Computed values

r²SCAN predicts that trigonal SrAs2O6 (P-31m) has a total magnetic moment per atom of 0.00 μ_B/atom.